First-principles data

monoclinic (P21/c) ZrO2 with La on 6.25% of the cation sites and compensating vacancies on 1.56% of the O sites, clamped to the polar phase's (111) plane at +1% biaxial strain, in its own lowest orientation, one quasi-random Zr30La2O63 cell / HSE06 on r²SCAN+rVV10 geometries (remark: not checked against measurements) / HOMO offset relative to the polar Pca2_1 film, with levels aligned at the anions: -0.10 eV / CBM position referenced to the CBM of the polar Pca21 film, using anion alignment: -0.04 eV
monoclinic (P21/c) HfO2 with Be on 3.12% of the cation sites and compensating vacancies on 1.56% of the O sites, clamped to the polar phase's (001) plane at 0% biaxial strain, in its own lowest orientation, one quasi-random Hf31BeO63 cell / HSE06 on r²SCAN+rVV10 geometries (remark: not checked against measurements) / HOMO offset relative to the polar Pca2_1 film, with levels aligned at the anions: 0.03 eV / CBM position referenced to the CBM of the polar Pca21 film, using anion alignment: -0.05 eV
Ce-alloyed polar Pca2₁ Hf₀.₅Zr₀.₅O₂ with Ce on 6.25% of cation sites, epitaxial constraint: polar phase (001), biaxial strain +3%, orientation of lowest energy for this phase, 1 SQS, Hf₁₅Zr₁₅Ce₂O₆₄ / HSE06 on r²SCAN+rVV10 geometries (remark: not checked against measurements) / HOMO offset relative to the polar Pca2_1 film, with levels aligned at the anions: -0.01 eV / CBM position referenced to the CBM of the polar Pca21 film, using anion alignment: 0.07 eV
Lu:ZrO₂ in the antipolar Pbca phase, 6.25 cation% Lu, with compensating V_O on 1.56% of O sites, epitaxial constraint: polar phase (001), biaxial strain 0%, orientation of lowest energy for this phase, 1 SQS, Zr₃₀Lu₂O₆₃ / HSE06 on r²SCAN+rVV10 geometries (remark: not checked against measurements) / HOMO offset relative to the polar Pca2_1 film, with levels aligned at the anions: -0.11 eV / CBM position referenced to the CBM of the polar Pca21 film, using anion alignment: -0.04 eV
t-phase ZrO₂ (space group P42/nmc) with 12.5 cation% Ce, epitaxial constraint: polar phase (111), biaxial strain 0%, orientation of lowest energy for this phase, 1 SQS, Zr₂₈Ce₄O₆₄ / HSE06 on r²SCAN+rVV10 geometries (remark: not checked against measurements) / HOMO offset relative to the polar Pca2_1 film, with levels aligned at the anions: -0.18 eV / CBM position referenced to the CBM of the polar Pca21 film, using anion alignment: 0.08 eV
antipolar o-ZrO₂ (Pbca) with Ti substituted at 12.5% of the cation sites, epitaxial constraint: polar phase (001), biaxial strain 0%, orientation of lowest energy for this phase, 1 SQS, Zr₂₈Ti₄O₆₄ / HSE06 on r²SCAN+rVV10 geometries (remark: not checked against measurements) / HOMO offset relative to the polar Pca2_1 film, with levels aligned at the anions: -0.10 eV / CBM position referenced to the CBM of the polar Pca21 film, using anion alignment: -0.13 eV
t-phase ZrO₂ (P42/nmc) with 12.5% Sc (cation-site basis) and 3.12% compensating O vacancies (O-site basis), epitaxial constraint: polar phase (001), biaxial strain +2%, orientation of lowest energy for this phase, 1 SQS, Zr₂₈Sc₄O₆₂ / HSE06 on r²SCAN+rVV10 geometries (remark: not checked against measurements; the polar phase is strongly distorted; the tetragonal cell is distorted, and is tetragonal only on average) / HOMO offset relative to the polar Pca2_1 film, with levels aligned at the anions: -0.10 eV / CBM position referenced to the CBM of the polar Pca21 film, using anion alignment: 0.12 eV
polar orthorhombic (Pca21) HfO2 with La on 6.25% of the cation sites and compensating vacancies on 1.56% of the O sites, clamped to the polar phase's (111) plane at -1% biaxial strain, in its own lowest orientation, one quasi-random Hf30La2O63 cell / HSE06 on r²SCAN+rVV10 geometries (remark: not checked against measurements) / HOMO offset relative to the polar Pca2_1 film, with levels aligned at the anions: 0.00 eV / CBM position referenced to the CBM of the polar Pca21 film, using anion alignment: 0.00 eV
antipolar o-HfO₂ (Pbca) with Ti substituted at 12.5% of the cation sites, epitaxial constraint: polar phase (001), biaxial strain +2%, orientation of lowest energy for this phase, 1 SQS, Hf₂₈Ti₄O₆₄ / HSE06 on r²SCAN+rVV10 geometries (remark: not checked against measurements) / HOMO offset relative to the polar Pca2_1 film, with levels aligned at the anions: -0.01 eV / CBM position referenced to the CBM of the polar Pca21 film, using anion alignment: -0.13 eV
monoclinic (P21/c) HfO2 with Gd on 6.25% of the cation sites and compensating vacancies on 1.56% of the O sites, clamped to the polar phase's (111) plane at +1% biaxial strain, in its own lowest orientation, one quasi-random Hf30Gd2O63 cell / HSE06 on r²SCAN+rVV10 geometries (remark: not checked against measurements; the monoclinic phase is strongly distorted; 4f levels left out) / HOMO offset relative to the polar Pca2_1 film, with levels aligned at the anions: -0.09 eV / CBM position referenced to the CBM of the polar Pca21 film, using anion alignment: 0.56 eV
t-phase ZrO₂ (P42/nmc) with 3.12% Zn (cation-site basis) and 1.56% compensating O vacancies (O-site basis), epitaxial constraint: polar phase (001), biaxial strain -2%, orientation of lowest energy for this phase, 1 SQS, Zr₃₁ZnO₆₃ / HSE06 on r²SCAN+rVV10 geometries (remark: not checked against measurements) / HOMO offset relative to the polar Pca2_1 film, with levels aligned at the anions: -0.11 eV / CBM position referenced to the CBM of the polar Pca21 film, using anion alignment: 0.29 eV
ZrO₂:(La,Nb) in the polar Pca2₁ phase, on 6.25% and 6.25% of cation sites respectively, epitaxial constraint: polar phase (001), biaxial strain +2%, orientation of lowest energy for this phase, 1 SQS, Zr₂₈La₂Nb₂O₆₄ / HSE06 on r²SCAN+rVV10 geometries (remark: not checked against measurements) / HOMO offset relative to the polar Pca2_1 film, with levels aligned at the anions: 0.00 eV / CBM position referenced to the CBM of the polar Pca21 film, using anion alignment: 0.01 eV
Hf₀.₅Zr₀.₅O₂ in the antipolar orthorhombic phase, space group Pbca (No. 61), epitaxial constraint: polar phase (101), biaxial strain -3%, orientation of lowest energy for this phase, 1 SQS, Hf₁₆Zr₁₆O₆₄ / HSE06 on r²SCAN+rVV10 geometries (remark: not checked against measurements) / HOMO offset relative to the polar Pca2_1 film, with levels aligned at the anions: -0.07 eV / CBM position referenced to the CBM of the polar Pca21 film, using anion alignment: -0.16 eV